Calculated properties

Calculations on a nitrogen atom occupying an oxygen lattice site neighboring a vacant indium site (N$_{\mathrm{O}}$–Vac$_{\mathrm{In}}$) in IGZO (InGaZnO$_4$) in P2/m (Ga and Zn ordered in rows, charge 0, spin 1, on the In site with 6 O at a mean 2.19 Å and the O site with 1 Ga and 3 In at a mean 2.15 Å, about C1 symmetry, nucleus: Zn with 4 O at 1.94 to 2.19 Å and 1 N at 2.13 Å, 2.13 Å from the atom with the most spin) with r2SCAN on HSE06 geometries yield a C$_Q$(⁶⁷Zn) of 12.2 MHz and a spin-up minus spin-down electron count in the atom's Voronoi cell of 0.059 electrons.
With r2SCAN on HSE06 geometries, we obtain for N on O's site next to a vacancy of O in wurtzite ZnO in P63mc (charge 0, spin 1/2, about Cs symmetry, nucleus: Zn with 3 O at 1.94 to 1.95 Å, with the most spin, mean of 2 alike) (remark: this charge is never the stable one) a C$_Q$(⁶⁷Zn) of 38.0 MHz and a spin-up minus spin-down electron count in the atom's Voronoi cell of 0.169 electrons.